Computed values

1. In2AsSe (P4/mmm): GGA-PBEsol magnetic moment per atom 0.0 μB/atom
2. Li2SrI4 (Pnma): HSE06 calculated VBM–CBM gap 4.2 eV
3. Rh2ZnSi (Fm-3m), (331) surface: r²SCAN surface energy per unit area 1.6 J/m²
4. Ag24Mg7ScF48 (P-1): r²SCAN (remark: the magnetic order is undecided) maximum local magnetic moment 0.54 μ_B, saturation magnetisation μ_0M_s 0.08 T, magnitude of the spin polarisation of the Fermi-level density of states 100 %, energy gain of the FM state over the most stable alternative spin configuration 1 meV per magnetic atom
5. Ta8Sn (I4/mmm), (110) surface: r²SCAN (remark: on the Ta side of (110), next to Ta) ΔE‡_diss(H2O*, r²SCAN) 0.10 eV, dissociative chemisorption energy of H2O with fragments on neighbouring sites at the r²SCAN level -3.28 eV, ETS(H2O dissociation, r²SCAN) -0.609 eV
6. AgCu7Sb8F48 (Fm-3m): r²SCAN formation energy from the elements -2.2 eV per atom
7. Sn3Te4 (R-3m): r2SCAN+rVV10 D_calc 6.41 g/cc, energy relative to competing phases -2 meV atom⁻¹, cohesive energy (E_coh) 3.13 eV per atom, N(EF) 0.56 per eV per atom
8. Sc5Sb4Se (Immm), (103) surface: r2SCAN+rVV10 surface energy per unit area 0.9 J/m²
9. Nb48Si15Sb (P1), (100) surface: r²SCAN surface energy per unit area 2.4 J/m²
10. TaSb3O7 (C2221): HSE06 minimum direct CB1–CB2 splitting near the CBM (HSE06, up to 5 eV) 0.55 eV
11. Ca2CrWO6 (P-1): r2SCAN+U formation energy from the elements -2.8 eV per atom
12. Ti4As3 (I-43d), (110) surface: r²SCAN work function 3.2 eV
13. Zr2Mn3Os (P63/mmc): r²SCAN magnetic moment per atom 0.0 μB/atom
14. Nb5Se2S2 (C2/m), (20-1) surface: r²SCAN surface energy per unit area 0.8 J/m²
15. Rb2Zn3O4 (C2/c): r²SCAN atomic volume 15 Å³/atom
16. MgAg2Zn (Fm-3m): r2SCAN, harmonic lowest Γ-point optical phonon frequency (r2SCAN, negative if imaginary) 98 1/cm, r2SCAN wavenumber of the highest optical mode at Γ excluding the non-analytical term 242 1/cm, minimum r2SCAN phonon frequency at cell-doubling zone-boundary points (negative if imaginary) 38 1/cm, phonon ω_min (r2SCAN, negative if imaginary, else 0) 0 1/cm, highest r2SCAN phonon frequency 249 1/cm, avg. phonon freq. (DFT, r2SCAN) 132 1/cm
17. K2PtTe2 (Immm): r²SCAN bulk modulus B 26 GPa
18. rock salt HfN, (100) surface: the study of adsorption in HSE06 (starting from r2SCAN's structures) adsorption energy E_ads of CO calculated with the HSE06 hybrid functional -1.088 eV
19. Nb4AlC3 MAX phase, O at infinite dilution: r²SCAN ΔH_sol(O on C site) -3.46 eV, ΔH_sol(O on C site) at saturation 1.73 eV, change in supercell volume on replacing one carbon atom with oxygen 1.3 Å3
20. NiSnCl6 (P-31c): r2SCAN+U+rVV10 bulk modulus B 21 GPa
21. wolframite-type MnMoO4 (P2/c): r2SCAN+U wavenumber of the lowest optical phonon at the Γ point 99 1/cm
22. AgPbCuHgTe4 (I-4): HSE06 calculated VBM–CBM gap 0.0 eV
23. HfTeO5 (Cc): r2SCAN+rVV10 atomic volume 12 Å³/atom
24. Ag2SiTe2Se (Cmc21): HSE06 with spin-orbit coupling where it matters, averaged at 300 K, over all directions average hole effective mass (HSE06) 0.81 m₀
25. Pb4TiO10 (P-1): r²SCAN atomic volume 13 Å³/atom
26. Ta5W4 (I4/mmm): r2SCAN+rVV10 D_calc 17.97 g/cc, energy relative to competing phases 7 meV atom⁻¹, cohesive energy (E_coh) 8.46 eV per atom, N(EF) 0.77 per eV per atom
27. La6Sn3O2 (C2/m): r²SCAN D_calc 5.62 g/cc, energy relative to competing phases 240 meV atom⁻¹, cohesive energy (E_coh) 5.04 eV per atom, N(EF) 0.58 per eV per atom
28. rock salt YN (Fm-3m), neutral N vacancy, N-rich regime: r2SCAN+rVV10 E_form 3.0 eV
29. MgPt6Al8 (R-3), (10-10) surface: r²SCAN work function 4.7 eV
30. Sr8Zr7RuO24 (P-1), (02-1) surface: r²SCAN surface energy per unit area 1.3 J/m²
31. ZrPdSb (Pnma): r²SCAN minimum swap energy ΔE_swap over pairs of unlike atoms 2.01 eV
32. MgSnBi2 (I-42d): r2SCAN+rVV10 formation energy from the elements 0.0 eV per atom